{"compound": "Al₄Ca₂GaZn₃", "space_group": "#115", "method": "DFT (r2SCAN)", "per-atom electron population of the occupied Al(3p) states": 2.9, "DOS-weighted average of E − E_F over occupied Al 3p states [eV]": -2.79}
{"compound": "WFeSn", "space_group": "F-43m", "method": "DFT (r2SCAN)", "per-atom electron population of the occupied W(5d) states": 4.9, "tungsten 5d band centre (filled states only, valence band top at zero) [eV]": -2.27, "per-atom electron population of the occupied Fe(3d) states": 7.0, "iron 3d band centre (filled states only, valence band top at zero) [eV]": -1.57, "per-atom electron population of the occupied Sn(5s) states": 1.3, "tin 5s band centre (filled states only, valence band top at zero) [eV]": -8.15}
{"compound": "AuGeZr", "space_group": "#62", "method": "DFT (r2SCAN)", "per-atom electron population of the occupied Ge(4p) states": 3.2, "DOS-weighted average of E − E_F over occupied Ge 4p states [eV]": -3.93}
{"compound": "K₂O₁₂Pu₃Rh", "space_group": "#1", "method": "r2SCAN+U", "per-atom electron population of the occupied Pu(5f) states": 4.8, "plutonium 5f band centre (filled states only, valence band top at zero) [eV]": -2.53, "per-atom electron population of the occupied O(2p) states": 4.5, "oxygen 2p band centre (filled states only, valence band top at zero) [eV]": -3.33}
{"compound": "O₈SbTlV₂", "space_group": "#62", "method": "DFT (r2SCAN)", "per-atom electron population of the occupied Sb(5s) states": 0.6, "antimony 5s band centre (filled states only, valence band top at zero) [eV]": -7.91, "per-atom electron population of the occupied Sb(5p) states": 1.0, "antimony 5p band centre (filled states only, valence band top at zero) [eV]": -4.87, "per-atom electron population of the occupied O(2p) states": 4.8, "oxygen 2p band centre (filled states only, valence band top at zero) [eV]": -2.03}
{"compound": "KLaTe₄", "space_group": "#125", "method": "r2SCAN+rVV10", "per-atom electron population of the occupied K(3p) states": 6.0, "potassium 3p band centre (filled states only, valence band top at zero) [eV]": -14.33, "per-atom electron population of the occupied La(5d) states": 1.9, "per-atom electron population of the occupied La(4f) states": 0.2, "lanthanum 4f band centre (filled states only, valence band top at zero) [eV]": -1.63, "per-atom electron population of the occupied Te(5s) states": 1.8}
{"compound": "Mn3Sn2Se2", "space_group": "R-3m", "method": "DFT (r2SCAN)", "per-atom electron population of the occupied Mn(3d) states": 5.6, "DOS-weighted average of E − E_F over occupied Mn 3d states [eV]": -3.24, "per-atom electron population of the occupied Sn(5s) states": 1.7, "DOS-weighted average of E − E_F over occupied Sn 5s states [eV]": -7.33, "per-atom electron population of the occupied Sn(5p) states": 2.8, "DOS-weighted average of E − E_F over occupied Sn 5p states [eV]": -2.95}
{"compound": "CuMn₂O₈P₂", "space_group": "#2", "method": "r2SCAN+U", "per-atom electron population of the occupied Cu(3d) states": 9.2, "copper 3d band centre (filled states only, valence band top at zero) [eV]": -2.59, "per-atom electron population of the occupied Mn(3d) states": 5.1, "manganese 3d band centre (filled states only, valence band top at zero) [eV]": -2.42, "per-atom electron population of the occupied P(3p) states": 1.0, "phosphorus 3p band centre (filled states only, valence band top at zero) [eV]": -6.51}
{"compound": "CuMnSeTe", "space_group": "#160", "method": "r2SCAN+rVV10", "per-atom electron population of the occupied Te(5p) states": 4.6, "DOS-weighted average of E − E_F over occupied Te 5p states [eV]": -2.71, "per-atom electron population of the occupied Se(4p) states": 5.0, "DOS-weighted average of E − E_F over occupied Se 4p states [eV]": -3.12}
{"compound": "CCaFKO₃", "space_group": "#187", "method": "DFT (r2SCAN)", "per-atom electron population of the occupied K(3p) states": 6.0, "potassium 3p band centre (filled states only, valence band top at zero) [eV]": -11.69, "per-atom electron population of the occupied C(2p) states": 1.4, "carbon 2p band centre (filled states only, valence band top at zero) [eV]": -5.77, "per-atom electron population of the occupied O(2p) states": 4.9, "oxygen 2p band centre (filled states only, valence band top at zero) [eV]": -2.97}
{"compound": "CrGeNO", "space_group": "#123", "method": "DFT (r2SCAN)", "per-atom electron population of the occupied Cr(3d) states": 4.4, "DOS-weighted average of E − E_F over occupied Cr 3d states [eV]": -2.80, "per-atom electron population of the occupied Ge(4s) states": 1.4, "DOS-weighted average of E − E_F over occupied Ge 4s states [eV]": -6.85, "per-atom electron population of the occupied Ge(4p) states": 1.2, "DOS-weighted average of E − E_F over occupied Ge 4p states [eV]": -6.26}
{"compound": "CuIn5", "space_group": "I4/mcm", "method": "DFT (r2SCAN)", "per-atom electron population of the occupied Cu(3d) states": 9.7, "DOS-weighted average of E − E_F over occupied Cu 3d states [eV]": -3.40, "per-atom electron population of the occupied In(5s) states": 1.2, "DOS-weighted average of E − E_F over occupied In 5s states [eV]": -5.09, "per-atom electron population of the occupied In(5p) states": 1.9, "DOS-weighted average of E − E_F over occupied In 5p states [eV]": -3.69}